DFT results

According to GFN1-xTB (tight binding), hcp copper (biaxially strained by +2% in the (0001) plane) (remark: without LO-TO splitting) has a top optical phonon of 153 cm-1.
At the r²SCAN level, YTaO2S2 (R-3m, #166) (remark: doubtful: it includes the strain energy of another functional's geometry) shows an energy of formation of -2.2 eV/atom.
According to GGA-PBEsol, Mn5Pt2Pd3 (P2/m, #10) (biaxially strained by +3.6% in the (010) plane) has a calculated band gap of 0.0 eV.
At the GGA-PBE level, NbTaCo2 (P4/mmm, #123) shows a volume of 15 Å³/atom.
According to GGA-PBE, Ni6Al7In2 (R3, #146) (+2.4% [1-100] uniaxial strain) has a lattice constant a of 7.228 Å, a lattice constant c of 15.16 Å, a density of 5.685 g/cm³, a mean distance to the nearest neighbour of 2.455 Å, a shortest distance from Ni to its first shell of neighbours of 2.418 Å and a longest distance from Ni to its first shell of neighbours of 2.874 Å.
According to HSEsol, WMoO6 (P4mm) has a calculated smallest direct gap of 1.137 eV.
According to PBE+D3(BJ), TaWSSe3 (P3m1, #156) (-4.5% [11-20] uniaxial strain) has a volume of 19 Å³/atom.
At the r²SCAN level, LaYO3 (P3m1) (+4.5% biaxial strain in the (10-10) plane, other dimensions held) (remark: doubtful) shows a hole mass (harmonic mean over directions) of 1.339 m_e.
According to r2SCAN+D3(BJ), TiMoS4 (P-6m2) has a volume of 18 Å³/atom.
According to vdW-DF-cx, Pd2BiAs (P-6m2, #187) (at the lattice parameters of Pd2BiSb) has a density of states at the Fermi level of 0.547 states/eV per atom and a mean Fermi velocity of 6.855 10⁵ m/s.
At the MACE-MPA-0+D3(BJ) (machine-learned potential) level, MgSn5O6 (Pm) shows an energy of formation of -1.6 eV/atom.
In experiments on Si0.5Ge0.5 (alloy, amorphous), the optical gap is 1.43 eV (film, hydrogenated a-Si,Ge:H, about 50 at.% Ge, magnetron sputtered, Tauc plot). At the HSEsol level, zinc-blende SiGe shows a calculated band gap of 1.1 eV.
At the PBE+D4 level, KLi6BiO6 (R-3m) (+0.5% uniaxial strain along [1-100]) shows a hole mass (harmonic mean over directions) of 1.777 m_e, an energy relative to the unstrained cell of 0.078 meV/atom and a uniaxial stress, positive in tension of 0.470 GPa.
At the GGA-PBE level, HfWN2 (P3m1, #156) shows a density of states within about 0.2 eV of the Fermi level of 0.264 states/eV per atom.
According to mBJ, K2LiSbCl6 (Fm-3m, #225) has a calculated smallest direct gap of 3.949 eV.
At the PET-OMat-S (machine-learned potential) level, Zn4S2SeTe (P3m1, #156) (P3m1 ordering, 40% unlike pairs) shows an energy relative to the P3m1 order with 20% unlike pairs of 0.720 meV/atom.